Computed values

Within r2SCAN+rVV10, orthorhombic AlNOF$_4$ in Cmcm is found to have a volume of 12 Å³ per atom.

Within rev-vdW-DF2, Nb2Te3 in P63/mmc is found to have a heat of formation of -0.3 eV atom⁻¹.

Within r²SCAN, hexagonal TiSnO$_3$ (0001) in P6$_3$22 is found to have a surface energy σ of 0.0 J m⁻².

Within r2SCAN+rVV10, trigonal Tl$_2$W$_3$Te$_7$I$_6$ in P31m is found to have a heat of formation of -0.2 eV atom⁻¹.

hexagonal BaSr$_2$PN in P6$_3$/mmc was studied in Meep, on r2SCAN with the gap of HSE06, where its extinction ratio of the wire-grid polariser at a wavelength of 248 nm equals 30.8 dB and its transmittance of the wire-grid polariser at a wavelength of 248 nm equals 45 %.

triclinic WMoS$_8$ in P1 was studied in r²SCAN, where its high-frequency dielectric constant equals 7.72.

tetragonal Mo$_5$GeB$_2$ in I4/mcm was studied in isotropic Eliashberg theory in r2SCAN, where its T$_c$ (isotropic Migdal–Eliashberg) equals 8.4 K.

Within r2SCAN+U, CaLaTiWO6 in Pc is found to have a calculated Kane energy E$_P$ of the lowest direct interband transition of 0.00 eV, a calculated absorption onset relative to the band gap of 0.32 eV, a birefringence Δn at 589 nm of 1.484 and a refractive index at a wavelength of 589 nm of 2.92.

tetragonal Y$_2$InSi$_2$ (201) in P4/mbm was studied in r²SCAN, where its surface energy σ equals 1.0 J m⁻².

rhombohedral CdSb$_2$Br$_2$ in R-3m (temperature: 900, bands: hse06, carriers: electrons, doping: 19) was studied in strained cells' levels (r2SCAN, without spin-orbit coupling), where its electron deformation potential equals 3.2 eV.

trigonal MoRe$_3$CN in P3m1 was studied in r²SCAN, where its compression modulus equals 399 GPa.

Within r²SCAN, trigonal K$_3$Fe$_2$Sc(SeO$_3$)$_6$ in P-31m is found to have a compression modulus of 46 GPa.

monoclinic Ti$_3$SnO$_7$ in P2$_1$/m was studied in r2SCAN with the gap of HSE06, with independent particles, where its film extinction coefficient at 633 nm equals 0.00 and its film n at 633 nm equals 2.51.

Within r²SCAN, rhombohedral BiScO$_3$ (10-10) in R3c is found to have a surface energy σ of 1.0 J m⁻².

Within r2SCANh, Ga2GeSi2As2Se2 in C2 is found to have a magnetization M of 0.0 μ_B/atom.

orthorhombic Ag$_2$CuAsSe$_2$S$_2$ in Pmn2$_1$ was studied in r2SCAN+rVV10, where its heat of formation equals -0.1 eV atom⁻¹.

trigonal Zr$_4$Mo$_4$Ge$_3$C$_5$ in P-3m1 was studied in r2SCAN with the coupling to phonons, where its γ (r2SCAN) equals 20.42 mJ/(mol K²).

hexagonal Sc$_3$NiAl$_3$Ge$_2$ in P-62m (spin-orbit: if heavy) was studied in phonons alone in r2SCAN, at 300 K, where its phonon-limited electrical resistivity at room temperature (r2SCAN, including any spin-orbit correction) equals 34.26 μΩ-cm and its electron λ$_{mfp}$ (300 K, r2SCAN, any SOC correction applied) equals 6.9 nm.

Within HSE, CdSb2 in Pna21 is found to have a calculated minimum vertical gap between the valence and conduction bands of 1.19 eV.

Within PBEsol against the same mixture relaxed again, trigonal Zr$_5$TiN$_6$ in P-3m1 (compare: mixture) is found to have a formation energy with respect to competing phases (PBEsol) of 27 meV per atom.

Within Boltzmann equation in PET-MAD, on a structure that the potential relaxed and DFT didn't, tetragonal Li$_2$Zn$_5$Ge$_5$O$_4$N$_8$ in I-4 (temperature: 300) is found to have a Tr(κ$_L$)/3 at room temperature (BTE, ML interatomic potential) of 24.76 W/(m·K), a largest principal value of the lattice thermal conductivity tensor at room temperature (machine learning interatomic potential, phonon BTE) of 30.69 W/(m·K), a phonon thermal conductivity κ$_{ph}$ in the direction where it is lowest, from the Boltzmann equation with an ML potential at room temperature of 12.90 W/(m·K), a MLIP-based Boltzmann-transport lattice thermal conductivity anisotropy (highest/lowest direction) at room temperature of 2.38, a Tr(κ$_L$)/3 of the isotope-pure crystal at room temperature from the phonon Boltzmann equation with an ML interatomic potential of 27.46 W/(m·K) and an average phonon linewidth-to-frequency ratio at room temperature from the Boltzmann transport equation with a machine-learned interatomic potential of 0.59 %.

monoclinic SnP$_2$O$_7$ in P2$_1$/c was studied in r²SCAN, where its electron effective mass m* equals 0.66 m_e.

Within TASK, BaZnGeO4 in P63 is found to have a calculated TASK lowest direct band gap minus fundamental band gap of 0.00 eV.

Within r2SCAN+U, W2O3(PO4)2 in R-3m is found to have a heat of formation of -2.2 eV atom⁻¹.

Ag3NOF8 in P4/n was studied in r2SCAN+rVV10, where its magnetization M equals 0.0 μ_B/atom.

SnSi7N10 in P21/m was studied in r²SCAN, where its shear modulus μ equals 75 GPa and its elastic modulus equals 187 GPa.

Lu2O2Te in P-3m1 was studied in r²SCAN, where its compression modulus equals 112 GPa.

Within r²SCAN, the (100) surface of CuZn2AlS4 in I-4 is found to have a surface energy σ of 1.2 J m⁻².

Within r²SCAN, cubic Ti$_3$Tl in Pm-3n is found to have a max. atomic moment of 0.57 Bohr magnetons, a volume magnetization μ$_{0M}$ of 0.00 T, a spin polarization ratio at the Fermi energy (absolute value) of 0.00 % and an energy advantage of parallel spin alignment over the best alternative arrangement of -14 meV per magnetic atom.

Within Boltzmann equation in r2SCAN+rVV10, monoclinic Mg$_3$TeSe$_2$ in Cc is found to have a Wigner coherence term as a fraction of the total lattice thermal conductivity at room temperature (r2SCAN, Boltzmann transport) of 1.19 %, a κ$_L$ anisotropy (max/min) at room temperature from the r²SCAN phonon BTE of 1.18, a lattice contribution to the thermal conductivity along the least conducting axis at room temperature, calculated by solving the BTE with the r²SCAN functional of 8.70 W/(m·K), a ⟨Γ/ω⟩ (phonon BTE, r2SCAN, 300 K) of 0.71 %, an average κ$_L$ at room temperature (BTE, r2SCAN) of 9.65 W/(m·K) and an average lattice thermal conductivity at room temperature for a grain size of 20 nm (r2SCAN+rVV10) of 2.4 W/(m·K).

K2(NO3)(N3) in Pmc21 was studied in r2SCAN+rVV10, where its crystallographic density D$_x$ equals 2.28 g/cc, its energy relative to competing phases equals 76 meV per atom and its cohesive energy of the solid equals 4.00 eV atom⁻¹.

Within r²SCAN, rhombohedral ScTi$_2$B$_2$N$_2$ in R-3m is found to have a magnetization M of 0.0 μ_B/atom.